Calculations on an interstitial Re atom in diamond cubic Si (No. 227) (charge 0, spin 1/2, about D2 symmetry, nucleus: Re with 10 Si at 2.45 to 2.73 Å, part of the defect and with the most spin) with HSE (remark: transition-metal guests' couplings missed their lab check; sensitive to the k-mesh; the orbital term is left out, and may be large) yield an isotropic ¹⁸⁷Re hyperfine coupling a of -70.1 MHz and an axial ¹⁸⁷Re hyperfine coupling b (A∥ = a + 2b) of -65.3 MHz.

Calculations on cyclo[CCCCHCHCH] adsorbed on Mo(321) with rev-vdW-DF2 yield a d(C_ads–Mo_surf), shortest of 2.12 angstrom, a maximum C-C bond length within the adsorbate of 1.47 angstrom and an internal C-H bond length of the adsorbate of 1.09 angstrom.

With r²SCAN, we obtain for an O atom (bonded to 2 In and 2 Zn; 2.53 Å from the defect) at an O vacancy holding one H (charge -1; as H on metal; the missing O was bonded to 3 In and 1 Zn; nearest metals In at 1.7 Å, Zn at 2.0 Å, Zn at 2.2 Å, Zn at 2.7 Å and Zn at 3.0 Å) in amorphous indium-zinc oxide (1:3 In:Zn) (remark: such values missed their lab check; a learned potential made the glass; it may ionize in a larger cell; metals trap two of the electrons, and in HSE06 such forms are almost never as stable as charge +1) a C_Q (e²qQ/h) of ¹⁷O of -2.81 MHz and an EFG asymmetry parameter η of 0.28.

Calculations on cerium-doped HfO<sub>2</sub>, antipolar orthorhombic phase (Pbca), dopant concentration 6.25% of cation sites (clamped to the polar phase's (001) plane at -2% biaxial strain, in its own lowest orientation, one quasi-random Hf30Ce2O64 cell) with GGA-PBEsol (remark: not checked against measurements) yield a shortest cell edge in the pseudocubic setting of 4.944 angstrom, an intermediate pseudo-cubic cell parameter of 5.142 angstrom and a maximum pseudocubic lattice parameter of 5.244 angstrom.

With B2GP-PLYP-D3(BJ)//ωB97X-D3(BJ), we obtain for dissociative electron attachment to gas-phase TeO<sub>2</sub>Br<sub>2</sub> yielding TeO<sub>2</sub>Br⁻ + Br (remark: not checked against measurements) a thermochemical threshold at 0 K of -2.75 eV.

With optB88-vdW//rev-vdW-DF2, we obtain for CH<sub>3</sub>CCH adsorbed on NiAl(110) exposing both Al and Ni atoms (remark: the same calculation in rev-vdW-DF2 missed its lab check on binding energies) a G<sub>ads</sub> (harmonic), 10 Pa, 200 °C of -0.64 eV, a G<sub>ads</sub> (harmonic), 10 Pa, 300 °C of -0.38 eV and a G<sub>ads</sub> (harmonic), 10 Pa, 400 °C of -0.11 eV.

With r2SCAN+rVV10, we obtain for Ca/Ti co-substituted wurtzite AlN with cation-site fractions of 4.17% Ca and 4.17% Ti (stress-free, one quasi-random Al44Ca2Ti2N48 cell) an effective coordination of Al atoms of 4.0, a mean Al bond length of 1.894 angstrom, an effective coordination of Ca atoms of 4.0, a mean Ca bond length of 2.223 angstrom, an effective coordination of Ti atoms of 4.0 and a mean Ti bond length of 1.922 angstrom.

Calculations on water attack on cluster-modeled Y<sub>2</sub>O<sub>3</sub> (Y(OH)F(H<sub>2</sub>O)-OY(OH)<sub>2</sub>(H<sub>2</sub>O)) with Y-O bond rupture in aqueous solution (3 further explicit waters, in pure water, hydrolysis) with PBE0-D3(BJ)/SMD//B3LYP-D4 (remark: this method missed its lab check; the metal has fewer neighbors than in many solids, so may react far more easily than its film; the metal may hold too few waters; ωB97M-V's barriers on metals are below measured ones; forms with a further bridge, which can be much lower, were left out) yield a ΔG‡ at 25 °C (maximum rise in G from the reactants or any prior minimum) of 36.1 kJ mol⁻¹ and a log10 of the Eyring rate constant per bond (s⁻¹) in pure water at 25 °C of 6.5.

Calculations on Cu replacing Al in alpha-Al<sub>2</sub>O<sub>3</sub> (No. 167) (charge 0, spin 1, about C3 symmetry, nucleus: Cu with 6 O at 1.93 to 2.00 Å, part of the defect and with the most spin) with HSE (remark: transition-metal guests' couplings missed their lab check; much of the isotropic part may be the PAW potential's error; the orbital term is left out, and may be large) yield an A<sub>iso</sub>(⁶³Cu) of -292 MHz.

Calculations on EtCOOH adsorbed on α-quartz SiO2(0001) with 9.7 geminal silanols per nm² (coverage 0.70 per nm², intact) with rev-vdW-DF2//r2SCAN+rVV10 (remark: the same calculation in r2SCAN+rVV10 missed its lab check) yield an electronic adsorption energy ΔE<sub>ads</sub>, exothermic negative of -0.67 eV.

Calculations on the initial uptake of methoxo(methyl)bis(methylcyclopentadienyl)hafnium after the inhibitor acetylacetone (enol) (100 Pa; a layer with a one-molecule gap in each cell wherever it stays) on Cu(111) (clean) vs. a-HfO<sub>2</sub> (6.7 OH nm⁻²) (precursor at 10 Pa) with transition-state theory on r2SCAN+rVV10 (no better than guessing on published processes) (remark: this method missed its lab check on sticking probabilities; first steps on ideal surfaces, not a film's selectivity; one patch of a glass that a learned potential made; the limits are for a further step that takes 1 s or no time; this approach missed its lab check on selectivity; uptake on Cu(111) is rough; uptake on HfO2 is rough) yield a lower limit of log10 of the uptake-rate ratio Cu(111)/HfO<sub>2</sub> at 150 °C of 9.9, a lower limit of log10 of the uptake-rate ratio Cu(111)/HfO<sub>2</sub> at 250 °C of 6.0, a lower limit of log10 of the uptake-rate ratio Cu(111)/HfO<sub>2</sub> at 350 °C of 3.3, an upper estimate of log10 of the uptake rate on Cu(111) relative to HfO<sub>2</sub> at 150 °C of 12.8, an upper estimate of log10 of the uptake rate on Cu(111) relative to HfO<sub>2</sub> at 250 °C of 10.6 and an upper estimate of log10 of the uptake rate on Cu(111) relative to HfO<sub>2</sub> at 350 °C of 9.2.

With r2SCAN+rVV10, we obtain for the reaction SiH4(g) → SiH3* + H* (dissociative adsorption; SiH3 goes to the As atom and H to the Ga atom) at the two atoms of one dimer (bare Ga and bare As) on clean GaAs(001)-c(4×4)α (the dimer is the middle one of its block, 1.28 nm² cell) (remark: not checked against measurements) an E<sub>ads</sub> before reaction (negative = bound) of -0.34 eV and an E<sub>rxn</sub> (product vs. separated reactants) of -0.53 eV.